DFT results

HfO2:Mg (Pca2₁, 3.12% cation-site substitution, 1.56% of O sites vacant for charge balance), uniform cation-plane-crossing switching path through Pbcm (oxygen crosses), (001) film, ε_biax = +1%, one quasirandom Hf31MgO63 cell by HSE06 on r2SCAN+rVV10 geometries → calculated electronic band gap (at the transition state) 4.99 eV
AlCl3 adsorption on GaN(10-10) bearing Ga–NH2 and N–H terminations, one per top atom, intact molecule, surface coverage 1.01 nm^-2 by r2SCAN+rVV10 (remark: not checked against measurements; counts from the monomer, though the vapour can be largely dimers) → adsorption energy, defined as E(adsorbate/surface) − E(surface) − E(free adsorbate) -2.82 eV
silicon nitride [P63/m, hexagonal], β-Si3N4 structure, uniaxial tensile stress along [2-1-10] by r²SCAN → ΔV/V0 at 1% tensile strain 0.5 %, ΔV/V0 at 2.5% tensile strain 1.2 %, ΔV/V0 at 5% tensile strain 2.3 %, ΔV/V0 at 7.5% tensile strain 3.5 %, ΔV/V0 at 10% tensile strain 4.7 %, ΔV/V0 at 12.5% tensile strain 6.0 %
CCO on the (111) surface of rhodium precovered with 7.9 oxygen atoms per nm², slab cell with a surface area of 1.01 nm² by RPBE//rev-vdW-DF2 (remark: the same calculation in rev-vdW-DF2 missed its lab check on clean surfaces; the layer rearranges into a higher form than its reference, and a lower one may exist; the search may have missed a lower arrangement of the layer) → formation energy taking CH4(g), H2O(g) and H2(g) as reference states 4.61 eV, ΔE_ads relative to the clean surface (positive = weaker adsorption) 1.17 eV